DFT results

Within LC-ωPBE-D3(BJ)/SMD//B3LYP-D4, the aqueous cleavage of the Si-O bond of SiF3-OSiH3 (a cluster model of SiO2) by F⁻ (no further explicit waters, etchant at 1 mol/L, associative path) (remark: this method missed its lab check; with so few waters the separated reactants lie too high, so the etchant seems too reactive) is found to have a Gibbs energy of the reactant complex relative to the separated reactants (25 °C) of 18.5 kJ/mol, a Gibbs energy of the intermediate relative to the separated reactants (adduct, 25 °C) of -107.9 kJ/mol and a Gibbs energy of the product complex relative to the separated reactants (25 °C) of 45.8 kJ/mol.
the aqueous oxidation of the Ge-Ge bond of Ge(GeH3)3-GeH3 (a cluster model of germanium) by H2O2 with HF (3 further explicit waters, etchant at 1 mol/L, its parts already together, one-step oxidation) was studied in ωB97M-V/C-PCM//B3LYP-D4 (remark: this method missed its lab check), where its Gibbs energy of the reactant complex relative to the separated reactants (25 °C) equals 46.8 kJ/mol and its Gibbs energy of the product complex relative to the separated reactants (25 °C) equals -307.4 kJ/mol.
Within ωB97M-V/SMD//B3LYP-D4, aqueous Si–N hydrolysis (cluster: Si(CH2SiH3)(OH)2-NHSiH3, model for: SiCN, reagent: H2O, assisting species: NH3) (3 extra explicit H2O, [etchant] = 1 M, associative pathway) (remark: this method missed its lab check) is found to have a Gibbs energy of the reactant complex relative to the separated reactants (25 °C) of 22.8 kJ/mol, a Gibbs energy of the first transition state relative to the separated reactants (Si-O forms and H transfer, 25 °C) of 66.6 kJ/mol, a Gibbs energy of the first intermediate relative to the separated reactants (adduct, 25 °C) of 61.1 kJ/mol, a Gibbs energy of the second transition state relative to the separated reactants (H transfer, 25 °C) of 76.3 kJ/mol, a Gibbs energy of the second intermediate relative to the separated reactants (adduct, 25 °C) of 35.8 kJ/mol and a Gibbs energy of the product complex relative to the separated reactants (25 °C) of -14.3 kJ/mol.
Within ωB97M-V/C-PCM//B3LYP-D4, the aqueous cleavage of the Ge-O bond of Ge(OH)-OGeOH (a cluster model of GeO) by HF2⁻ (3 further explicit waters, etchant at 1 mol/L, associative path) (remark: this method missed its lab check) is found to have a Gibbs energy of the reactant complex relative to the separated reactants (25 °C) of 30.8 kJ/mol, a Gibbs energy of the first intermediate relative to the separated reactants (adduct, 25 °C) of -19.0 kJ/mol, a Gibbs energy of the second transition state relative to the separated reactants (H transfer, 25 °C) of -3.3 kJ/mol, a Gibbs energy of the second intermediate relative to the separated reactants (adduct, 25 °C) of -16.9 kJ/mol, a Gibbs energy of the third transition state relative to the separated reactants (2 Ge-O bonds form and Ge-O breaks, 25 °C) of 37.1 kJ/mol and a Gibbs energy of the product complex relative to the separated reactants (25 °C) of -46.2 kJ/mol.
Within PBE0-D3(BJ)/SMD//B3LYP-D4, the aqueous cleavage of the Ga-P bond of Ga(OH)2(H2O)-PH2 (a cluster model of GaP) by H3PO4 (6 further explicit waters, etchant at 1 mol/L, a path on which the metal first binds the new group) (remark: this method missed its lab check; includes the metal's uptake of water; the metal may hold too few waters) is found to have a Gibbs energy of the reactant complex relative to the separated reactants (25 °C) of -30.3 kJ/mol, a Gibbs energy of the first transition state relative to the separated reactants (Ga-O forms, 25 °C) of 3.3 kJ/mol, a Gibbs energy of the first intermediate relative to the separated reactants (with the bond whole and a new group other than water on the metal, 25 °C) of -36.1 kJ/mol, a Gibbs energy of the second transition state relative to the separated reactants (H transfer, 25 °C) of 19.7 kJ/mol, a Gibbs energy of the second intermediate relative to the separated reactants (with the bond whole and a new group other than water on the metal, 25 °C) of -13.8 kJ/mol and a Gibbs energy of the product complex relative to the separated reactants (25 °C) of -24.7 kJ/mol.
HF-induced splitting of GeH(SiH3)2-OH (SiGe model cluster) at its Ge–O bond under aqueous conditions (3 extra explicit H2O, [etchant] = 1 M, associative pathway) was studied in LC-ωPBE-D3(BJ)/SMD//B3LYP-D4 (remark: this method missed its lab check), where its Gibbs energy of the reactant complex relative to the separated reactants (25 °C) equals 16.0 kJ/mol, its Gibbs energy of the first transition state relative to the separated reactants (Ge-F forms and 4 H transfers, 25 °C) equals 60.7 kJ/mol, its Gibbs energy of the intermediate relative to the separated reactants (adduct, 25 °C) equals 8.1 kJ/mol and its Gibbs energy of the product complex relative to the separated reactants (25 °C) equals 9.5 kJ/mol.
Within r2SCAN-D4/SMD//B3LYP-D4, aqueous H2O2/HCl oxidation of the edge Si(OH)2-Si bond on an H-terminated Si10 cage representing Si(100) (3 extra explicit H2O, preassociated etchant at 1 mol/L, multistep oxidation) (remark: this method missed its lab check) is found to have a Gibbs energy of the reactant complex relative to the separated reactants (25 °C) of 4.7 kJ/mol, a Gibbs energy of the first transition state relative to the separated reactants (Si-O forms and H transfer, 25 °C) of 57.0 kJ/mol, a Gibbs energy of the first intermediate relative to the separated reactants (adduct, 25 °C) of 47.4 kJ/mol, a Gibbs energy of the second intermediate relative to the separated reactants (adduct, 25 °C) of 57.7 kJ/mol, a Gibbs energy of the third transition state relative to the separated reactants (Si-O forms, Si-Si breaks, O-O breaks and H transfer, 25 °C) of 49.6 kJ/mol and a Gibbs energy of the product complex relative to the separated reactants (25 °C) of -507.9 kJ/mol.
Within ωB97M-V/C-PCM//B3LYP-D4, the aqueous cleavage of the Si-O bond of Si(C(CH3)3)(CH3)2-OSiH3 (a cluster model of a silylated oxide or low-k film) by water (helped by H3PO4) (3 further explicit waters, etchant at 1 mol/L, direct path with no adduct) (remark: this method missed its lab check) is found to have a Gibbs energy of the reactant complex relative to the separated reactants (25 °C) of 35.6 kJ/mol, a Gibbs energy of the transition state relative to the separated reactants (Si-O forms, Si-O breaks and 2 H transfers, 25 °C) of 131.2 kJ/mol and a Gibbs energy of the product complex relative to the separated reactants (25 °C) of 41.4 kJ/mol.